Computed values

[HSE06] HgZn3Te4 (Cm): atomic volume = 30 Å³ per atom
[PBEsol] Al2Co3Nb (P4/mmm): atomic volume = 12 Å³ per atom